## antifluorite Li2Se (Fm-3m), I substituting for Se, 1 in 16
SevenNet-0 (machine-learned potential) results
ΔE_sub: 0.6 eV

## orthorhombic TiTaSi4 (No. 22), vanadium on the Ti site, 1 out of 6
PET-OMat-S (machine-learned potential) results
ΔE_sub: 0.4 eV